Compound  Space group  System  Functional  V/N [Å³ per atom]
Cu4OI2  I-42m  -  r²SCAN+rVV10  21.9
Cr5Mg2C3  P21/m  -  DFT (r2SCAN)  11.6
In2SrGe2As2  R-3m  -  r²SCAN+rVV10  26.5
GeTaS4  P21/m  -  r²SCAN+rVV10  19.9
Al2MoTi  Immm  -  DFT (r2SCAN)  15.4
Fe2Mn5S8  Aea2  -  DFT (r2SCAN)  21.3
Ti3AuSb5  P4/mbm  -  r²SCAN+rVV10  21.1
Re5B7  P-6m2  no spin  DFT (r2SCAN)  9.8
SrRu2O4  P21/m  -  DFT (r2SCAN)  13.0
CrIr2O7  Cmc21  -  r²SCAN+rVV10  10.7
CuTiO5Te  P212121  -  r²SCAN+rVV10  11.8
Al2Co2Mn2SrSi2  P4mm  -  DFT (r2SCAN)  15.3